Within r²SCAN ΔSCF, S on Si's site in zinc-blende SiGe in F-43m (an ordered alloy, charge +2, atom: Ge with 3 Si at 2.41 Å and 1 S at 2.51 Å, 2.5 Å from the defect) (remark: such values missed their lab check; one k-point can split like atoms by about 0.3 eV) is found to have an initial-state term of ΔE_B(Ge 2p) (defective minus perfect crystal) of 1.23 eV.
Within r²SCAN ΔSCF, a substitutional N dopant (NGe) in diamond-cubic Ge in #227 (at the measured lattice, charge +1, atom: Ge with 1 N at 2.12 Å and 3 Ge at 2.51 Å, 2.1 Å from the defect) (remark: such values missed their lab check; one k-point can split like atoms by about 0.3 eV) is found to have an initial-state term of ΔE_B(Ge 2p) (defective minus perfect crystal) of 0.77 eV.